Crystal, Symmetry, System, Functional, Remark, Result
Pd9Re2Zr, "P4/mmm, tetragonal", -, PBEsol+SOC, doubtful, electronic DOS in a window of about ±0.4 eV centered on the Fermi energy 0.930 states/eV per atom; maximum spin magnetic moment on a single atom 0.924 Bohr magnetons; maximum absolute local orbital moment 0.042 Bohr magnetons
Pt2RhNiMg4Sb4, "I222, orthorhombic", -, HSE06, -, electronic DOS in a window of about ±0.4 eV centered on the Fermi energy 0.377 states/eV per atom
Sn3CuAgAu7, "Imm2, orthorhombic", -1.2% uniaxial strain parallel to [010], HISS, -, electronic DOS in a window of about ±0.4 eV centered on the Fermi energy 0.264 states/eV per atom
Sc3TiN4, P2/c, on the lattice of Sc3CrN4, optPBE-vdW, -, electronic DOS in a window of about ±0.4 eV centered on the Fermi energy 0.225 states/eV per atom
Ti2VSi3C6, "P3m1, trigonal", "+2% strain along [11-20], no Poisson relaxation", PBEsol, -, electronic DOS in a window of about ±0.4 eV centered on the Fermi energy 0.318 states/eV per atom; E_strained − E_unstrained 4.833 meV/atom; uniaxial stress (tension positive) 6.796 GPa
C10H12Cl2AgN4O2, P-1, at 3 GPa, r2SCAN+D3(BJ)-ATM, "doubtful: the average over energy may be far from the value at the Fermi level itself, and can even change the other way", electronic DOS in a window of about ±0.4 eV centered on the Fermi energy 0.087 states/eV per atom
FeAcSrO4, "I4mm, tetragonal", parallel spin alignment, N12, -, electronic DOS in a window of about ±0.4 eV centered on the Fermi energy 0.403 states/eV per atom; spin polarisation of the electronic states near the Fermi level -37.82 %; maximum spin magnetic moment on a single atom 2.551 Bohr magnetons
AuIn3Sr4N4, "I4mm, tetragonal", "(001) biaxial strain, ε∥ = +1.5%, ε⊥ = 0", PBEsol, -, electronic DOS in a window of about ±0.4 eV centered on the Fermi energy 0.393 states/eV per atom; E_strained − E_unstrained 3.816 meV/atom; mean in-plane normal stress in the tension-positive convention 2.138 GPa
Al3Ir8Mg4Si, "Pm-3m, cubic", -, r2SCAN, doubtful, electronic DOS in a window of about ±0.4 eV centered on the Fermi energy 0.229 states/eV per atom
NbSi, "F-43m, cubic", -, optB88-vdW, -, electronic DOS in a window of about ±0.4 eV centered on the Fermi energy 1.040 states/eV per atom
BiSn2Au6Ni3, "P3m1, trigonal", -, rVV10, -, electronic DOS in a window of about ±0.4 eV centered on the Fermi energy 0.517 states/eV per atom
MoCrP2, "P-6m2, hexagonal", "12% unlike-species pairs, P-6m2 ordering", HSEsol, -, electronic DOS in a window of about ±0.4 eV centered on the Fermi energy 0.329 states/eV per atom